Q: What does r2SCAN meta-GGA give for Lu₆Nb₃C₈ [P1]?
A: The largest site-resolved magnetic moment is 0.03 Bohr magnetons and the absolute spin polarisation at the Fermi level is 4 %.

Task: estimate the r2SCAN+U result for NaNi2O4 [R-3m].
Answer: largest site-resolved magnetic moment 1.65 Bohr magnetons, magnetization 0.00 T and energetic preference for ferromagnetism over the lowest-lying alternative ordering -4.3 meV per magnetic atom

Measurements on Ca2Fe2O5 (Pnma) find an ordered moment of 4.5 μB (for Fe, 4.2 K).
Task: estimate the r2SCAN+U result for Ca₂Fe₂O₅ [Cmc2₁].
Answer: largest site-resolved magnetic moment 3.88 Bohr magnetons, magnetization 0.00 T and energetic preference for ferromagnetism over the lowest-lying alternative ordering -64 meV per magnetic atom

Q: What does r2SCAN meta-GGA give for Mg₈FeGa₈Al₇O₃₂ [C2] (remark: the magnetic order is undecided)?
A: The largest site-resolved magnetic moment is 3.90 Bohr magnetons, the magnetization is 0.11 T and the energetic preference for ferromagnetism over the lowest-lying alternative ordering is 0.0 meV per magnetic atom.

Q: What does r2SCAN meta-GGA give for Ni₂Pt₉CuZn₃Al [Pmmm]?
A: The largest site-resolved magnetic moment is 1.03 Bohr magnetons and the energetic preference for ferromagnetism over the lowest-lying alternative ordering is -9 meV per magnetic atom.

Task: estimate the r2SCAN meta-GGA result for HoIr [Pm-3m] (remark: 4f moments left out; the magnetic order is undecided).
Answer: largest site-resolved magnetic moment 0.19 Bohr magnetons, magnetization 0.00 T, absolute spin polarisation at the Fermi level 0.00 % and energetic preference for ferromagnetism over the lowest-lying alternative ordering -3 meV per magnetic atom

Q: What does r2SCAN meta-GGA give for ScTiCo2Si2 [P21/m]?
A: The largest site-resolved magnetic moment is 0.91 Bohr magnetons, the magnetization is 0.01 T and the absolute spin polarisation at the Fermi level is 10 %.

Task: estimate the HSE06 hybrid DFT result for Ba3Ir2O9 [P-3m1].
Answer: largest site-resolved magnetic moment 1.07 Bohr magnetons, magnetization 0.00 T and energetic preference for ferromagnetism over the lowest-lying alternative ordering -80 meV per magnetic atom